Simulation summary

reaction IrF6(g) + 7 AlI3(g) → IrAl(s) + 6 AlFI2(g) + 9/2 I2(g) / rev-vdW-DF2 (remark: this method missed its lab check, putting depositions too far uphill) / electronic reaction energy ΔE$_{r}$: -6.98 eV / Gibbs reaction energy at 200 °C, all gases at 1 bar each: -8.78 eV / Gibbs reaction energy at 300 °C, all gases at 1 bar each: -9.14 eV / Gibbs reaction energy at 400 °C, all gases at 1 bar each: -9.49 eV
reaction Mo(CH2CHCH2)Cp(CO)2(g) + 4 N2H4(g) → Mo(s) + 8 HCN(g) + 2 CO(g) + 9 H2(g) / optB88-vdW//rev-vdW-DF2 (remark: this method missed its lab check, putting depositions too far uphill) / electronic reaction energy ΔE$_{r}$: 10.29 eV / Gibbs reaction energy at 200 °C, all gases at 1 bar each: -1.74 eV / Gibbs reaction energy at 300 °C, all gases at 1 bar each: -3.71 eV / Gibbs reaction energy at 400 °C, all gases at 1 bar each: -5.70 eV
reaction MoH2Cp2(g) + 2 SiH3CH3(g) → MoSi2(s) + 6 C2H2(g) + 6 H2(g) / rev-vdW-DF2 (remark: this method missed its lab check, putting depositions too far uphill) / electronic reaction energy ΔE$_{r}$: 12.93 eV / Gibbs reaction energy at 200 °C, all gases at 1 bar each: 5.90 eV / Gibbs reaction energy at 300 °C, all gases at 1 bar each: 4.65 eV / Gibbs reaction energy at 400 °C, all gases at 1 bar each: 3.38 eV
TiSi$_{2}$(s) formation via TiF$_{4}$(g) + 8 SiH$_{3}$Cl(g) → TiSi$_{2}$(s) + 4 SiCl$_{2}$(g) + 2 SiF$_{2}$(g) + 12 H$_{2}$(g) / rev-vdW-DF2 (remark: this method missed its lab check, putting depositions too far uphill) / electronic reaction energy ΔE$_{r}$: 6.68 eV / Gibbs reaction energy at 200 °C, all gases at 1 bar each: 0.83 eV / Gibbs reaction energy at 300 °C, all gases at 1 bar each: -0.25 eV / Gibbs reaction energy at 400 °C, all gases at 1 bar each: -1.34 eV